Computed values

r²SCAN gives AgSn2 (space group I4/mcm) a bulk elastic modulus of 64 GPa.